Simulation summary

Compound, Symmetry, Functional, Result
TiGeSi, C2/c, r²SCAN, Ge quadrupolar coupling constant CQ (absolute value) 47.0 MHz; highest-frequency Ge NQR line 7.69 MHz; principal EFG component Vzz at the Si site -3.52 ×10²¹ V/m²; quadrupole asymmetry parameter for silicon 0.08
Ta5Ge3B, P6_3/mcm, r²SCAN, B quadrupolar coupling constant CQ (absolute value) 0.654 MHz; highest-frequency B NQR line 0.327 MHz
HfNbAg, P4/nmm, r²SCAN, Nb quadrupolar coupling constant CQ (absolute value) 40.9 MHz; highest-frequency Nb NQR line 6.81 MHz; principal EFG component Vzz at the Ag site -4.91 ×10²¹ V/m²; quadrupole asymmetry parameter for silver 0.00
alpha-gallia, -, r²SCAN, O quadrupolar coupling constant CQ (absolute value) 3.21 MHz; highest-frequency O NQR line 0.904 MHz
CoVBr6, C2/m, r²SCAN+U+rVV10, V quadrupolar coupling constant CQ (absolute value) 10.2 MHz; highest-frequency V NQR line 2.07 MHz
ordered K0.5Na0.5BaBO3, C2/m, r²SCAN, Na quadrupolar coupling constant CQ (absolute value) 4.71 MHz; highest-frequency Na NQR line 2.36 MHz; principal EFG component Vzz at the Ba site 7.81 ×10²¹ V/m²; quadrupole asymmetry parameter for barium 0.18; Ba quadrupolar coupling constant CQ (absolute value) 44.6 MHz; highest-frequency Ba NQR line 22.4 MHz
Sr3NiTc2O9, P-3m1, r²SCAN+U, Tc quadrupolar coupling constant CQ (absolute value) 12.5 MHz; highest-frequency Tc NQR line 2.08 MHz
VNi3Zn2, P4/mmm, r²SCAN, Zn quadrupolar coupling constant CQ (absolute value) 4.02 MHz; highest-frequency Zn NQR line 1.21 MHz
La2Zr2O5Se2, I4/mmm, r²SCAN, Zr quadrupolar coupling constant CQ (absolute value) 19.7 MHz; highest-frequency Zr NQR line 5.91 MHz; principal EFG component Vzz at the Se site 2.81 ×10²¹ V/m²; quadrupole asymmetry parameter for selenium 0.00
La4ZnGaN, Cmcm, r²SCAN, Ga quadrupolar coupling constant CQ (absolute value) 16.6 MHz; highest-frequency Ga NQR line 8.31 MHz; principal EFG component Vzz at the N site 1.49 ×10²¹ V/m²; quadrupole asymmetry parameter for nitrogen 0.00; N quadrupolar coupling constant CQ (absolute value) 0.738 MHz; highest-frequency N NQR line 0.554 MHz
LaMgCu2Ga2, P-3m1, r²SCAN, Mg quadrupolar coupling constant CQ (absolute value) 0.832 MHz; highest-frequency Mg NQR line 0.250 MHz; principal EFG component Vzz at the Cu site 0.99 ×10²¹ V/m²; quadrupole asymmetry parameter for copper 0.00; Cu quadrupolar coupling constant CQ (absolute value) 5.29 MHz; highest-frequency Cu NQR line 2.65 MHz
Y3Al2Ge2, Immm, r²SCAN, Ge quadrupolar coupling constant CQ (absolute value) 22.0 MHz; highest-frequency Ge NQR line 3.60 MHz
KVTeO6, P-31c, r²SCAN, V quadrupolar coupling constant CQ (absolute value) 0.248 MHz; highest-frequency V NQR line 0.053 MHz; principal EFG component Vzz at the Te site 0.87 ×10²¹ V/m²; quadrupole asymmetry parameter for tellurium 0.00; principal EFG component Vzz at the O site 8.06 ×10²¹ V/m²; quadrupole asymmetry parameter for oxygen 0.29
RbKTeSe4, Cm, r²SCAN+rVV10, K quadrupolar coupling constant CQ (absolute value) 1.31 MHz; highest-frequency K NQR line 0.681 MHz; principal EFG component Vzz at the Te site -104 ×10²¹ V/m²; quadrupole asymmetry parameter for tellurium 0.04
MgCoZn12, C2/m, r²SCAN, Co quadrupolar coupling constant CQ (absolute value) 17.6 MHz; highest-frequency Co NQR line 3.64 MHz
TlPbO2Br, P21/m, r²SCAN+rVV10, Br quadrupolar coupling constant CQ (absolute value) 257 MHz; highest-frequency Br NQR line 129 MHz